Simulation summary

RhPdCo2Se6 in No. 146; r2SCAN; Pd local moment: 0.04 μB
Rb4Ce3PuTe8 in R-3m; r²SCAN+rVV10; Pu local moment: 4.98 μB